First-principles data

crystal  symmetry  case  method  result
lead sulfide PbS  -  thin film exposing the (110) face, approximately 8 Å thick, with Sn on the outermost Pb sites  GLLB-SC  calculated E_gap 2.44 eV
InGaBAs3  P3m1  Sn substituting for As (next to 3 B and 1 Ga), 1 in 12  PBE  N(E) within ~0.4 eV of E_F 0.119 states/eV per atom